Simulation summary

1. CH3C(CH3)CH3* dissociation to CH3C(CH2)CH3* + H* at the (10-11) surface of ruthenium: rev-vdW-DF2 C-H bond length in the transition state (breaking bond) 1.42 Å, imaginary frequency of the transition state (magnitude, rigid slab) 604 1/cm, net adsorbate charge at the transition state from Bader analysis -0.11 e, zero-point energy correction to the forward activation energy -0.11 eV
2. CH3CH + O → CH2CH + OH reaction with all species adsorbed on Rh(211): rev-vdW-DF2 C-H bond length in the transition state (breaking bond) 1.36 Å, d_TS(H-O), forming bond 1.26 Å, imaginary frequency of the transition state (magnitude, rigid slab) 1408 1/cm, net adsorbate charge at the transition state from Bader analysis -0.76 e, zero-point energy correction to the forward activation energy -0.16 eV